Simulation summary

compound, case, theory, remark, result
W solute at the Σ13(431)[1̄11] symmetric tilt grain boundary of fcc Cu, number of solute atoms per unit GB area = 1.02 nm⁻², RPBE, the same calculation in r2SCAN missed its lab check, "lowest segregation energy E_seg,min with respect to the most stable solute site in bulk Cu (negative if bound) -0.26 eV"
Mg diffusion along the coincidence interface of Cu(111) with Al-terminated α-Al2O3(0001), "matched at 13:4 surface cells, rotated by 13.9°, Al2O3 strained by -4.2% and -4.2%", RPBE, "the same calculation in r2SCAN missed its lab check; an idealized interface; metastable, as the host can rebuild around the defect; the cell's two interfaces act on each other across the thin layer", segregation energy from the energetically most favorable site in bulk copper (negative if exothermic) -2.08 eV
lateral Ag transport along the coincidence interface of the (111) face of Cu with the Si-terminated (111) face of 3C-SiC, "domain-matched at 13:9 surface unit cells, 13.9° twist, SiC carrying strains of -1.4% and -1.4%", DFT-r2SCAN, this method missed its lab check; an idealized interface, segregation energy from the energetically most favorable site in bulk copper (negative if exothermic) -0.08 eV
W diffusion along the coincidence-site-lattice interface between Cu(111) and β-Si₃N₄(0001), "domain-matched at 9:1 surface unit cells, 0° twist, Si₃N₄ carrying strains of -0.3% and -0.3%", DFT-PBEsol, the same calculation in r2SCAN missed its lab check; an idealized interface, segregation energy from the energetically most favorable site in bulk copper (negative if exothermic) -0.49 eV